First-principles data

| Crystal | Symmetry | Method | Result |
|---|---|---|---|
| Hf₂ZrNiPt₂Al₃ | Amm2, no. 38 | r²SCAN | electrons per atom (filled shells, Pt 5d) 8.8; band centre from the Fermi level (filled shells, Pt 5d) -4.45 eV; electrons per atom (filled shells, Al 3p) 2.4; band centre from the Fermi level (filled shells, Al 3p) -3.35 eV |
| LaWFe₁₁ | Imm2, no. 44 | r²SCAN | electrons per atom (filled shells, Fe 3d) 6.7; band centre from the Fermi level (filled shells, Fe 3d) -2.50 eV |
| NaLiFeI₅ | C2/c, no. 15 | r²SCAN+U+rVV10 | electrons per atom (filled shells, Fe 3d) 6.1; band centre from the valence band top (filled shells, Fe 3d) -5.78 eV; electrons per atom (filled shells, I 5p) 5.5; band centre from the valence band top (filled shells, I 5p) -1.72 eV |
| Ti₆Sb₂P | P6̄2m, no. 189 | r²SCAN | electrons per atom (filled shells, Ti 3d) 3.1; band centre from the Fermi level (filled shells, Ti 3d) -1.76 eV; electrons per atom (filled shells, Sb 5s) 1.5; band centre from the Fermi level (filled shells, Sb 5s) -10.65 eV; electrons per atom (filled shells, Sb 5p) 3.8; band centre from the Fermi level (filled shells, Sb 5p) -4.02 eV |
| CaRuO3 | Pnma | r²SCAN | electrons per atom (filled shells, Ru 4d) 5.9; band centre from the Fermi level (filled shells, Ru 4d) -4.05 eV; electrons per atom (filled shells, O 2p) 5.0; band centre from the Fermi level (filled shells, O 2p) -4.49 eV |
| Ag₂HgGeO₄ | Fmm2, no. 42 | r²SCAN | electrons per atom (filled shells, Ag 4d) 9.9; band centre from the Fermi level (filled shells, Ag 4d) -1.80 eV; electrons per atom (filled shells, Hg 5d) 9.8; band centre from the Fermi level (filled shells, Hg 5d) -5.85 eV; electrons per atom (filled shells, Ge 4s) 0.5; band centre from the Fermi level (filled shells, Ge 4s) -7.75 eV |
| La₄As₂S₉ | Pbcn, no. 60 | r²SCAN+rVV10 | electrons per atom (filled shells, La 5d) 1.7; electrons per atom (filled shells, La 4f) 0.2; band centre from the valence band top (filled shells, La 4f) -1.24 eV; electrons per atom (filled shells, As 4s) 1.7; band centre from the valence band top (filled shells, As 4s) -10.37 eV; electrons per atom (filled shells, As 4p) 2.8 |
| BaBeUN₃ | P2₁/m, no. 11 | r²SCAN | electrons per atom (filled shells, N 2p) 4.0; band centre from the valence band top (filled shells, N 2p) -3.04 eV |